First-principles data

SrSe3 (Pc) | MS-PBEl | volume: 30.4 Å³ per atom
ScMo5 (C2/m) | OFR2 | volume: 16.0 Å³ per atom
SrCaGe2Se4 (P2/m), -1.2% biaxial strain in the (001) plane | r2SCAN | volume: 25.3 Å³ per atom
Li2Au2SnPbO4 (C2) | HISS+SOC | volume: 15.8 Å³ per atom
TeS2 (P-3m1) | rev-vdW-DF2 | volume: 24.2 Å³ per atom
KI2 (C2/m) | vdW-DF2 | volume: 50.6 Å³ per atom
AgCu2AsTe4 (I-42m), ε_biax = -0.8% in the (001) plane | PBEsol | volume: 27.1 Å³ per atom
Mg2SeTe (P4/mmm) | MS2 | volume: 23.3 Å³ per atom